Calculated properties

We ran PBEsol on Na3TaS4 (space group I-42m) and found that its Debye temperature ΘD from the average sound velocity is 158.6 K.
We ran BEEF-vdW on Ba2SO (space group P-4m2) and found that its Debye temperature ΘD from the average sound velocity is 116.4 K.
We ran PBEsol on ordered ZrIn0.5Al0.5 (space group P4/mmm) and found that its Debye temperature ΘD from the average sound velocity is 348.3 K.
We ran r2SCAN on Mg3HgTe2Se2 (space group Cmm2) and found that its Debye temperature ΘD from the average sound velocity is 191.7 K.
We ran MACE-MPA-0 (machine-learned potential) on Fe4PdPt4 (space group I4/mmm) and found that its Debye temperature ΘD from the average sound velocity is 329.1 K.
When Rh4NiZn (space group C2/m) is calculated with PBEsol, the Debye temperature ΘD from the average sound velocity is 432.8 K.
We ran PET-OMat-S (machine-learned potential) on Mn3Co2Te6 (space group R-3) and found that its Debye temperature ΘD from the average sound velocity is 235.0 K.
We ran PBEsol on HfTiSi4 (space group Pmma) and found that its Debye temperature ΘD from the average sound velocity is 552.9 K.
We ran PET-OMat-S (machine-learned potential) on Y2Sc2Ag7Hg (space group P1) and found that its Debye temperature ΘD from the average sound velocity is 236.7 K.
We ran r2SCAN on ScGaSi2O7 (space group C2) and found that its Debye temperature ΘD from the average sound velocity is 674.2 K.
We ran PET-OMat-S (machine-learned potential) on Ti4Si5Ge3 (space group Cm) and found that its Debye temperature ΘD from the average sound velocity is 521.2 K.
We ran PBEsol on Ge4S2SeTe (space group R3m) and found that its Debye temperature ΘD from the average sound velocity is 282.1 K.
We ran PBEsol on PbVAsO6 (space group P312) and found that its Debye temperature ΘD from the average sound velocity is 385.3 K.
We ran r2SCAN on Sc3RhGaAl2Sn2 (space group Amm2) and found that its Debye temperature ΘD from the average sound velocity is 395.2 K.
When VIrCoAl (space group F-43m) is calculated with PBEsol, the Debye temperature ΘD from the average sound velocity is 418.2 K.
We ran r2SCAN on BaSrPo2 (space group P4/mmm) and found that its Debye temperature ΘD from the average sound velocity is 159.6 K.
We ran r2SCAN on CdNb2O6 (cadmium metaniobate) (space group C2/m) and found that its Debye temperature ΘD from the average sound velocity is 422.7 K.
When In4AlP3Sb2 (space group I-4m2) is calculated with PBEsol, the Debye temperature ΘD from the average sound velocity is 263.7 K.
We ran MACE-MPA-0 (machine-learned potential) on RhPt2Cu4Ni (space group I4/mmm) and found that its Debye temperature ΘD from the average sound velocity is 315.4 K.
When AuAg2In (space group P-3m1) is calculated with PBEsol, the Debye temperature ΘD from the average sound velocity is 164.9 K.
We ran PBEsol on Pd13Sn2 (space group P-1) and found that its Debye temperature ΘD from the average sound velocity is 288.8 K.
We ran PBEsol on TaMnCo2 (space group Fm-3m) and found that its Debye temperature ΘD from the average sound velocity is 392.2 K.
We ran MACE-MPA-0 (machine-learned potential) on Zr2PdPt3Si4 (space group C222) and found that its Debye temperature ΘD from the average sound velocity is 303.3 K.
When Zr2NbBi (space group P4/mmm) is calculated with PBEsol, the Debye temperature ΘD from the average sound velocity is 293.6 K.
When CaRu2S5O (space group Cm) is calculated with SevenNet-0 (machine-learned potential), the Debye temperature ΘD from the average sound velocity is 315.0 K.
We ran PET-MAD-S 1.6 (machine-learned potential) on Li3AgLu4Te8 (space group P-3m1) and found that its Debye temperature ΘD from the average sound velocity is 201.6 K.
We ran HSE06 on Al4P2BiAs (space group I-4) and found that its Debye temperature ΘD from the average sound velocity is 375.5 K.
We ran PBEsol on Ni7Al3 (space group C2/m) and found that its Debye temperature ΘD from the average sound velocity is 499.8 K.
When SrCa3Zr4N8 (space group C2/m) is calculated with MACE-MPA-0 (machine-learned potential), the Debye temperature ΘD from the average sound velocity is 622.3 K.
We ran PBEsol on Y6SiTe3S2 (space group C2/m) and found that its Debye temperature ΘD from the average sound velocity is 323.7 K.
We ran PET-OMat-S (machine-learned potential) on La2FeO4 (space group I4/mmm) and found that its Debye temperature ΘD from the average sound velocity is 365.8 K.
We ran GFN1-xTB (tight binding) on Ga3AlP3As (space group Pm) and found that its Debye temperature ΘD from the average sound velocity is 362.6 K.